Calculated properties

We ran rev-vdW-DF2 on a neutral Se antisite on the S site (Se_S) in S₂Se₆TaW₃ (#187) (cell size N_atoms = 48) and found that its density of states N(E) averaged over approximately EF ± 0.4 eV is 0.184 states/eV per atom.

When Si-site Sn (Sn_Si) in anticotunnite dimagnesium silicide (1 out of 16) is calculated with AM05, the density of states N(E) averaged over approximately EF ± 0.4 eV is 0.237 states/eV per atom.

When neutral O at an interstitial site (Oᵢ) in In₂NTi₂ (#166) (cell size N_atoms = 35) is calculated with BEEF-vdW, the density of states N(E) averaged over approximately EF ± 0.4 eV is 0.529 states/eV per atom.

We ran GAM on a neutral Ti vacancy (V_Ti) (10-fold site) in Cu₂PdTi₂ (#129) (cell size N_atoms = 40) and found that its density of states N(E) averaged over approximately EF ± 0.4 eV is 0.691 states/eV per atom.

We ran GGA-PBEsol on Al-site In (In_Al) (12-fold site) in Ag₂Al₂Co (#107) (1 out of 10) and found that its density of states N(E) averaged over approximately EF ± 0.4 eV is 0.502 states/eV per atom, its spin polarisation in the vicinity of the Fermi level is -7.87 %, its net spin magnetization integrated over the cell is 2.026 μB and its maximum site-projected spin moment is 0.463 μB.

When a neutral Sn vacancy (V_Sn) in BaSn₂SrZn₂ (#164) (cell size N_atoms = 24) is calculated with GGA-PBEsol, the density of states N(E) averaged over approximately EF ± 0.4 eV is 0.423 states/eV per atom.

We ran GGA-PBEsol on a neutral Ca interstitial (Caᵢ) in Ca₂GaPt₄Zn₃ (#115) (cell size N_atoms = 30) and found that its density of states N(E) averaged over approximately EF ± 0.4 eV is 0.366 states/eV per atom.

When Ir2Si (Pnma) is calculated with optB88-vdW, the density of states N(E) averaged over approximately EF ± 0.4 eV is 0.491 states/eV per atom.